DFT results

PBEsol ΔSCF on r2SCAN geometries gives a vacancy of O next to interstitial H in HfSiO4 in I41/amd (charge +1, atom: Hf with 7 O at 2.02 to 2.27 Å and 1 H at 2.31 Å, 2.3 Å from the defect) (remark: such values missed their lab check, which had only other elements; the H fills the vacancy; the frozen core may make Hf's shifts 10 to 20% too large) a Hf 4f core-level shift relative to the perfect crystal of 0.51 eV.